DFT results

formula, system, functional, remark, result
the reaction CH3Cl* → CH3* + Cl* on Mo/Si-terminated tetragonal MoSi2(110), -, rev-vdW-DF2, not checked against measurements, reaction energy (each species adsorbed separately) -1.15 eV
the reaction CH3OH* → CH3* + OH* on Al-terminated D023-ZrAl3(110), -, RPBE//rev-vdW-DF2, not checked against measurements, reaction energy (each species adsorbed separately) -1.74 eV
Mo(NH2)(CO)4* dissociation to Mo(NH)(CO)4* and H* on the Mo/N termination of β-Mo2N(001), -, r²SCAN+rVV10//rev-vdW-DF2, this method puts whole depositions too far uphill; a ligand is bound by another atom than usual, reaction energy (each species adsorbed separately) 0.41 eV
α-AlF3(01-12) at the hexacoordinated surface site, "ligand transfer F* + SiCl(CH3)3 → Cl* + SiF(CH3)3, which hands Cl to a top Al atom (originally bonded to 6 F), A = 1.92 nm² per surface cell", RPBE//r²SCAN+rVV10, not checked against measurements; the product has a lower form, reaction energy (from the separated reactants to the separated products) 1.04 eV; desorption energy of the gaseous product 0.29 eV
CHCHCC(O)CH2CH2CC* → CCHCC(O)CH2CH2CC* + H* on Ir(100), -, r²SCAN+rVV10//rev-vdW-DF2, not checked against measurements, reaction energy (each species adsorbed separately) 0.44 eV
bare bixbyite Y2O3(111), "ligand transfer O* + CF4 → O-CF3* + F*, which hands F to a top Y atom (originally bonded to 5 O), 1.94 nm² cell", ωB97M-V//r²SCAN+rVV10, not checked against measurements; the ligand ends on another atom, reaction energy (from the separated reactants to the product) -3.47 eV
*Hf(NH3)I4 → *Hf(NH3)I3 + *I on the Hf/N-terminated HfN(100) facet, -, r²SCAN+rVV10//rev-vdW-DF2, this method puts whole depositions too far uphill, reaction energy (each species adsorbed separately) 0.30 eV
elementary step MoBr4(ads) + Si(ads) → MoBr3(ads) + SiBr(ads) on the Si-terminated (110) surface of Mo5Si3, -, optB88-vdW//rev-vdW-DF2, this method puts whole depositions too far uphill, reaction energy (each species adsorbed separately) -1.90 eV
clean w-ZnO(10-10), "etch step (*F)(*O)3ZnF → the surface without it + ZnF2(g) (ZnF2 leaving; once the site has reacted with 2 HF), 1.34 nm² slab model", rev-vdW-DF2//r²SCAN+rVV10, not checked against measurements; it's only for a move to another site, "reaction energy (to the adsorbed products, before desorption) 1.61 eV"
the reaction Al(C2H5)(hfac)* → Al(C2H5)* + hfac* on Al/Cu-terminated θ-CuAl2(101), hfac: hexafluoroacetylacetonate, optB88-vdW//rev-vdW-DF2, this method puts whole depositions too far uphill; the surface itself rearranges, reaction energy (each species adsorbed separately) 1.07 eV
amorphous Si4O5N2 network, "reaction Si-O + H2 → Si-H + H-O of one molecule with one Si-O bond, one reaction site chosen for its low-lying saddle point, scissile bond 1.69 Å, target Si with a first shell of 3 N and 1 O, leaving O shared by 2 Si at an angle of 94°", r²SCAN+rVV10, this method missed its lab check on reaction energies; a learned potential made the glass, "reaction energy (from the free gas and the empty glass, negative if favourable) -0.06 eV"
breakup of surface-bound N2 into 2 adsorbed N on Ni2Al3(10-11) terminated by Al, -, optB88-vdW//rev-vdW-DF2, not checked against measurements, reaction energy (each species adsorbed separately) -3.03 eV